DFT results

According to r²SCAN, the 193Ir Mössbauer spectrum of IrZr2 (Pnma) has a quadrupole splitting ΔEQ of Ir of 2.28 mm/s, a main component Vzz of the EFG tensor at Ir of 14.7 ×10²¹ V/m² and a ηQ(Ir) of 0.14. According to r²SCAN with HSE06 band edges, Gd substituting for Ba in hexagonal barium titanium oxide (P63/mmc) (4f site at (1/3, 2/3, 0.1), at the chemical potential limit minimizing the defect formation energy) (remark: further charges may be stable; The perfect crystal gains by a distortion that a defect or a carrier set off in another calculation, so it is probably unstable at 0 K, and these numbers are for the undistorted form) has a ΔHf (EF = E_VBM + Eg/2) of -1.19 eV. At the r²SCAN level, CaB5O7F3 (Cmc21) (calculated at 300 K) shows a κph ∥ a of 2.7 W/(m·K), a lattice thermal conductivity along the b axis of 1.9 W/(m·K) and a c-axis lattice thermal conductivity of 2.9 W/(m·K). At the r²SCAN + SOC level, antiperovskite manganese nickel nitride (Pm-3m) shows a MAE density of -0.22 MJ/m³ and a magnetocrystalline anisotropy energy of -0.027 meV per magnetic atom. At the r²SCAN + SOC level, FeNiSi (Pnma) shows a μ_orb of Fe (spins ∥ b) of 0.044 μB and a Fe orbital moment for magnetization along the c axis of 0.042 μB. At the r²SCAN level, In6Ir5La7Ge3 (P-6) shows a ηQ(Ge) of 0.12. At the r²SCAN shifted to the HSE06 gap level, RbPdS2O8 (P-1) shows a direct contribution to the absorption coefficient at 589 nm of 22 per μm. According to r²SCAN+rVV10 shifted to the HSE06 gap, CuCs2I8 (P-1) has a refractive index n (λ = 589 nm) of 2.42.